At the dielectric-dependent r²SCAN hybrid on r²SCAN geometries level, substitutional C on the Si site at the 90° Shockley partial dislocation in Si (silicon) (Fd$\bar{3}$m, no. 227) (Burgers vector 1/6⟨112⟩, line along ⟨110⟩, glide plane (111), core structure: glide set, with the double-period reconstruction, one defect per 15.4 Å of line) (remark: the same calculation in r2SCAN missed its lab check) shows a defect–dislocation binding energy for q = 0, positive for attraction of 0.92 eV.

At the DFT (r2SCAN) level, interstitial Ni at the As core of the 90° Shockley partial in GaAs (F-43m) (Burgers vector 1/6⟨112⟩, line along ⟨110⟩, glide plane (111), core structure: glide set, with the double-period reconstruction, one defect per 16.0 Å of line) (remark: this method missed its lab check in Si; includes the potential of a charged line, which depends on the cell) shows an E$_{b}$ to the dislocation (E$_{b}$ > 0 attractive), E$_{F}$ − E$_{VBM}$ = 0.2 eV of 0.85 eV and an E$_{b}$ to the dislocation (E$_{b}$ > 0 attractive), E$_{F}$ − E$_{VBM}$ = 0.82 eV of 1.99 eV.

At the DFT (r2SCAN) level, Sn_Si at the Si core of the basal-plane 90° Shockley partial dislocation in SiC (silicon carbide) (P6$_{3}$mc, no. 186) (4H polytype, Burgers vector 1/3⟨1-100⟩, line along ⟨11-20⟩, glide plane (0001), core structure: glide set, with the double-period reconstruction, one defect per 12.3 Å of line) (remark: this method missed its lab check in Si) shows an E$_{b}$ to the dislocation (E$_{b}$ > 0 attractive), E$_{F}$ − E$_{VBM}$ = 0.48 eV of 0.95 eV and an E$_{b}$ to the dislocation (E$_{b}$ > 0 attractive), E$_{F}$ − E$_{VBM}$ = 2.4 eV of 0.95 eV.